Computed values

According to r2SCAN, Nd3Pt7Sb4 (C2/m) has a Nd 5d projected DOS at the Fermi level (states/eV per Nd atom) of 0.45, a Pt 5d projected DOS at the Fermi level (states/eV per Pt atom) of 0.35, a Sb 5s projected DOS at the Fermi level (states/eV per Sb atom) of 0.037 and a Sb 5p projected DOS at the Fermi level (states/eV per Sb atom) of 0.42. At the r2SCAN level, monoclinic Nb6CP2 (P21/c) shows an ε_1 at 633 nm of 1.8 and an ε_2 at 633 nm of 25.